Relaxed structures from a DFT study of the reaction SiH2I2* → SiH2I* + I* on Co/Si-terminated CoSi(100) precovered with 4.3 PF3 per nm²

They can include metastable forms and reference structures, such as a clean host or a free molecule. Learned potentials proposed many of the starting structures, and made any amorphous part.

A slab (Co48F15P5Si48), relaxed in rev-vdW-DF2 with the first 48 atoms held:
116
Lattice="12.4992 0 0 -3.1248 9.3744 0 0 0 25" pbc="T T F"
Co 0 2.219 6
Co 6.25 2.219 6
Co 3.125 5.344 6
Co 9.374 5.344 6
Co 0 8.469 6
Co 6.25 8.469 6
Si 0.983 0 6.055
Si 7.232 0 6.055
Si 4.107 3.125 6.055
Si 10.357 3.125 6.055
Si 0.983 6.25 6.055
Si 7.232 6.25 6.055
Si 4.687 0.58 6.874
Si 10.937 0.58 6.874
Co 2.468 1.562 6.929
Co 8.718 1.562 6.929
Si 1.562 3.704 6.874
Si 7.812 3.704 6.874
Co -0.657 4.687 6.929
Co 5.593 4.687 6.929
Si -1.562 6.829 6.874
Si 4.687 6.829 6.874
Co 2.468 7.812 6.929
Co 8.718 7.812 6.929
Co 4.687 2.468 8.21
Co 10.937 2.468 8.21
Co 1.562 5.593 8.21
Co 7.812 5.593 8.21
Co -1.562 8.718 8.21
Co 4.687 8.718 8.21
Si 0.58 1.562 8.264
Si 6.829 1.562 8.264
Si 3.704 4.687 8.264
Si 9.954 4.687 8.264
Si 0.58 7.812 8.264
Si 6.829 7.812 8.264
Co 5.344 0 9.139
Co 11.594 0 9.139
Si 3.125 0.983 9.084
Si 9.374 0.983 9.084
Co 2.219 3.125 9.139
Co 8.469 3.125 9.139
Si 0 4.107 9.084
Si 6.25 4.107 9.084
Co -0.906 6.25 9.139
Co 5.344 6.25 9.139
Si 3.125 7.232 9.084
Si 9.374 7.232 9.084
Co 0.014 2.219 10.421
Co 6.265 2.224 10.422
Co 3.14 5.346 10.418
Co 9.386 5.335 10.415
Co 0.011 8.474 10.425
Co 6.268 8.474 10.425
Si 0.984 0 10.493
Si 7.241 0.008 10.492
Si 4.112 3.135 10.49
Si 10.361 3.126 10.496
Si 0.988 6.255 10.49
Si 7.233 6.252 10.486
Si 4.708 0.573 11.29
Si 10.949 0.556 11.305
Co 2.463 1.562 11.344
Si 1.583 3.689 11.297
Si 7.83 3.696 11.295
Co -0.661 4.695 11.335
Co 5.585 4.691 11.345
Si -1.555 6.819 11.302
Si 4.701 6.814 11.301
Co 2.457 7.817 11.34
Co 8.733 7.778 11.3
Co 8.718 1.564 11.359
Co 4.727 2.451 12.596
Co 10.987 2.462 12.607
Co 1.613 5.561 12.598
Co 7.852 5.582 12.593
Co -1.524 8.701 12.611
Co 4.724 8.687 12.592
Si 0.598 1.503 12.877
Si 6.856 1.5 12.865
Si 3.72 4.614 12.906
Si 9.97 4.648 12.868
Si 0.602 7.746 12.865
Si 6.846 7.759 12.877
Si 3.215 0.874 13.414
Si 0.069 4.024 13.417
Si 6.333 4.014 13.423
Si 3.194 7.145 13.426
Si 9.441 7.167 13.442
Co 8.448 9.291 13.42
Si 9.468 0.895 13.473
Co 8.482 3.031 13.549
Co 2.223 2.976 13.569
Co -0.876 6.134 13.554
Co 5.35 6.12 13.564
Co 2.242 9.265 13.554
P 5.637 0.217 15.578
P 2.168 2.922 15.634
P 8.785 3.302 15.58
P 5.447 6.234 15.629
P -0.571 6.397 15.585
F 5.356 1.673 16.129
F 8.677 4.779 16.136
F 0.904 6.238 16.134
F 7.085 0.032 16.184
F 10.19 2.931 16.199
F -0.895 7.812 16.21
F 6.419 7.28 16.307
F 2.444 1.569 16.412
F 0.816 3.28 16.38
F 4.142 6.596 16.448
F 3.127 3.847 16.479
F 5.865 4.975 16.488
F 7.893 2.617 16.681
F -1.281 5.525 16.685
F 1.722 8.806 16.688
